Computed values

| crystal | space group | functional | remark | energy of mixing from MgYCu and CdYCu in the P-62m structure [meV/atom] |
|---|---|---|---|---|
| Mg2CdY3Cu3 | Amm2 | LAK | doubtful: it includes the strain energy of another functional's geometry | -4.054 |